AgSbSe in Pnma (-0.8% uniaxial strain parallel to [001]) was studied in HSE, where its theoretical smallest direct gap equals 0.681 eV.
Within GGA-PBEsol, Sr2IrGa2 in C2/m is found to have a theoretical Eg of 0.00 eV.